MgAg2GeTe4 (space group I-42m) / DFT-r2SCAN (remark: without LO-TO splitting) / maximum zone-center phonon frequency (no LO-TO splitting) 248 cm⁻¹
indium gallium aluminum phosphide In2Ga2AlP5 (space group R3m) / PET-OMAD-S (machine-learned potential) (remark: without LO-TO splitting) / maximum zone-center phonon frequency (no LO-TO splitting) 433 cm⁻¹
lithium sodium zinc fluoride Li2NaZnF6 (space group I4/m) / PET-MAD-S 1.6 (machine-learned potential) (remark: without LO-TO splitting) / maximum zone-center phonon frequency (no LO-TO splitting) 640 cm⁻¹
Ga5N2P2As (space group Imm2) / DFT-r2SCAN (remark: without LO-TO splitting) / maximum zone-center phonon frequency (no LO-TO splitting) 514 cm⁻¹